Computed values

Calculations on Fe₂HfSb (P6₃/mmc, #194) with r²SCAN yield a 3d orbital population per Fe atom (occupied states) of 6.9, an occupied Fe 3d band center relative to the Fermi level of -2.13 eV, a 5d orbital population per Hf atom (occupied states) of 3.2, an occupied Hf 5d band center relative to the Fermi level of -2.31 eV, a 5s orbital population per Sb atom (occupied states) of 1.5 and an occupied Sb 5s band center relative to the Fermi level of -10.68 eV.
Calculations on Cs4NaAg3F12 (I4/mmm) with r²SCAN yield a shortest Ag–F distance of 2.08 angstrom, a shortest Na–F distance of 2.24 angstrom and a shortest Cs–F distance of 3.12 angstrom.
With r²SCAN, we obtain for PaU3S4 (R-3m) a saturation magnetisation μ_0M_s of 0.60 T and a DOS spin polarization at EF of 20 %.
Calculations on TaIr2 (Cmmm) with r²SCAN yield a second-order elastic constant C44 of 80.1 GPa, a second-order elastic constant C55 of 205 GPa and a second-order elastic constant C66 of 233 GPa.
With r²SCAN, we obtain for TlNpGeO₅ (C2/c, #15) a modulus of the Np atomic spin moment with SO coupling of 1.68 Bohr magnetons.
Calculations on CoSc7I12 (R-3) with r2SCAN+rVV10 yield a formation enthalpy of -1.26 eV/atom.
Calculations on Y₄Te₃Se (R3̄m, #166) with r2SCAN+rVV10 yield a calculated band gap with SOC of 0.00 eV.
Calculations on DyAgSi (P6̄2m, #189) with r²SCAN yield a Dy-5d N(EF) per eV per Dy atom of 0.23, an Ag-4d N(EF) per eV per Ag atom of 0.023 and a Si-3p N(EF) per eV per Si atom of 0.11.
With r2SCAN+rVV10 shifted to the HSE06 gap, we obtain for CsKMg2P2 (P4mm) a no(589 nm) of 2.73 and a refractive index n in the crystallographic c direction at λ = 589 nm of 2.70.
With r²SCAN, we obtain for TiNb₂Mo₆ (P1̄, #2) a CIE L* of 82, a CIELAB a* (+ red, − green) of 1, a b* of 1 and a metric chroma C*ab of 1.
With r2SCAN+U, we obtain for ZnVP₂O₇ (P2₁/c, #14) a second-order elastic constant C46 of -18.5 GPa.
With r²SCAN, we obtain for Nb4VNi4P4 (I4/m) a DOS at the Fermi level of 0.45 per eV per atom.
With r2SCAN+rVV10, we obtain for Na2HgOBr2 (Cmcm) a calculated minimum vertical gap between the valence and conduction bands of 3.28 eV and a calculated band gap with SOC of 3.06 eV.
Calculations on PrCr₂Si₂C (P4/mmm, #123) with r²SCAN yield a formation enthalpy of -0.41 eV/atom.
With r²SCAN, we obtain for Sc₆FeGa₂ (P6̄2m, #189) an on-site magnetic moment m_Fe of -2.18 Bohr magnetons and an on-site magnetic moment m_Ga of -0.06 Bohr magnetons.
With r²SCAN, we obtain for Li2Ag4InGa (P4/mmm) an avg. Bader charge (Li) of 0.86 e, an avg. Bader charge (Ag) of -0.50 e, an avg. Bader charge (In) of 0.14 e and an avg. Bader charge (Ga) of 0.12 e.